Computed values

According to r2SCAN, the (10-10) surface of Ti2P (P-62m) (remark: on (10−10), with the saddle 0.86 eV below the gas) has a r²SCAN barrier height Eb for dissociative chemisorption of gaseous H2O of 0.00 eV.

According to r2SCAN, a (1 0 3) slab of Y3AsS2 (#71) (remark: on (103), with the saddle 0.03 eV below the gas) has a r²SCAN barrier height Eb for dissociative chemisorption of gaseous H2O of 0.00 eV.